First-principles data

Q: What does phonons alone in PBEsol, at 300 K give for SrSnAs (strontium tin arsenide) in P4/nmm, #129?
A: The electron mean free path at 300 K is 6.5 nm.

Task: estimate the phonons alone in PBEsol, at 300 K result for the Li-Ca-In compound LiCa₂In in Fm-3m, #225.
Answer: electron mean free path at 300 K 8.0 nm

Q: What does phonons alone in r²SCAN, at 300 K give for the Li-Pt compound Li₃Pt₂ in R-3m, #166?
A: The electron mean free path at 300 K is 22.9 nm.

Q: What does phonons alone in PBEsol, at 300 K give for shandite-type Ni3Sn2S2 in R-3m?
A: The electron mean free path at 300 K is 6.0 nm.

Task: estimate the phonons alone in PBEsol, at 300 K result for MoAlSi in Fdd2.
Answer: electron mean free path at 300 K 5.3 nm

Task: estimate the phonons alone in PBEsol, at 300 K result for LaRhP (lanthanum rhodium phosphide) in I4₁md, #109.
Answer: electron mean free path at 300 K 2.7 nm

Q: What does phonons alone in PBEsol, at 300 K give for TiSnS₂ (titanium tin sulfide) in R-3m, #166?
A: The electron mean free path at 300 K is 4.6 nm.

Q: What does phonons alone in PBEsol, at 300 K give for Nb₂GaSb₃ (niobium gallium antimonide) in P-4m2, #115?
A: The electron mean free path at 300 K is 11.4 nm.

Q: What does phonons alone in PBEsol, at 300 K give for ZrSi2-type titanium digermanide?
A: The electron mean free path at 300 K is 10.5 nm.

Task: estimate the phonons alone in PBEsol, at 300 K result for the Mg-Rh-Ga compound MgRh₂Ga in Fm-3m, #225.
Answer: electron mean free path at 300 K 33.3 nm

Q: What does phonons alone in PBEsol, at 300 K give for ZrNbAlC in P-6m2?
A: The electron mean free path at 300 K is 6.3 nm.

Task: estimate the phonons alone in PBEsol, at 300 K result for CrB-type strontium monogermanide.
Answer: electron mean free path at 300 K 9.4 nm

Q: What does phonons alone in PBEsol, at 300 K give for LiBaAuSnAs in P4/nmm, #129?
A: The electron mean free path at 300 K is 7.4 nm.

Q: What does phonons alone in PBEsol, at 300 K give for LaPd5 in P6/mmm?
A: The electron mean free path at 300 K is 4.1 nm.

Task: estimate the phonons alone in PBEsol, at 300 K result for ThPtAu in I4/mmm.
Answer: electron mean free path at 300 K 11.6 nm

Q: What does phonons alone in PBEsol, at 300 K give for CaRhHgH (calcium rhodium mercury hydride) in P-6m2, #187?
A: The electron mean free path at 300 K is 12.3 nm.

Q: What does phonons alone in PBEsol, at 300 K give for KHf3N4 in R-3m?
A: The electron mean free path at 300 K is 2.3 nm.

Task: estimate the phonons alone in PBEsol, at 300 K result for NaCu₂Si (sodium copper silicide) in R-3m, #166.
Answer: electron mean free path at 300 K 12.6 nm

Task: estimate the phonons alone in PBEsol, at 300 K result for CaRu₂Si₂ (calcium ruthenium silicide) in I4/mmm, #139.
Answer: electron mean free path at 300 K 14.1 nm

Q: What does phonons alone in PBEsol, at 300 K give for NaOs₂Si₂ (sodium osmium silicide) in I4/mmm, #139?
A: The electron mean free path at 300 K is 11.0 nm.

Q: What does phonons alone in PBEsol, at 300 K give for the Na-Au-Zn compound NaAuZn in P4/nmm, #129?
A: The electron mean free path at 300 K is 11.0 nm.

Q: What does phonons alone in PBEsol, at 300 K give for LiCeNi₂P₂ (lithium cerium nickel phosphide) in P-3m1, #164?
A: The electron mean free path at 300 K is 3.6 nm.

Task: estimate the phonons alone in PBEsol, at 300 K result for LiNiZnSi (lithium nickel zinc silicide) in F-43m, #216.
Answer: electron mean free path at 300 K 12.6 nm

Task: estimate the phonons alone in r²SCAN, at 300 K result for LaNi2Ge in R-3m.
Answer: electron mean free path at 300 K 6.6 nm